{"formula": "bimolecular gas-phase abstraction step F + Ga(CH3)3 → Ga(CH2)(CH3)2 + HF", "xc": "ωB97M-V//ωB97X-D3(BJ)", "ΔH_r(T = 298 K) [kJ mol⁻¹]": -145.4, "ΔG_r at 1 bar and 100 °C [kJ mol⁻¹]": -154.1, "ΔG_r at 1 bar and 200 °C [kJ mol⁻¹]": -157.0, "ΔG_r at 1 bar and 300 °C [kJ mol⁻¹]": -160.0, "ΔG_r at 1 bar and 400 °C [kJ mol⁻¹]": -163.0}